Computed values

formula  symmetry  functional  principal EFG component V_zz at the Sr site [×10²¹ V/m²]  η_Q(Sr)  modulus of the strontium nuclear quadrupole coupling e²Qq/h [MHz]  highest Sr NQR frequency [MHz]  principal EFG component V_zz at the Y site [×10²¹ V/m²]  η_Q(Y)
Sr6YCrB6O18  R-3  r2SCAN+U  -5.44  0.67  40.1  6.43  -4.07  0.00